Simulation summary

| Crystal | Functional | Remark | Result |
|---|---|---|---|
| the Σ83 (119)[1-10] symmetric tilt grain boundary in fcc Au | DFT (r2SCAN) | not checked against measurements | ideal work of cleavage of the bulk crystal on the GB planes 2.11 J m⁻² |
| one Ta atom on free-standing single-layer 1H-MoS<sub>2</sub> with a lone substitutional Nb on one Mo position | RPBE on r2SCAN+rVV10 geometries | the same calculation in r2SCAN+rVV10 missed its lab check; a lower state that displaces an atom of the sheet isn't counted | E<sub>b</sub> at the lowest-energy site, relative to the free atom (positive = bound) 4.08 eV; ΔE at the most stable site, relative to an adatom on the defect-free sheet -1.77 eV |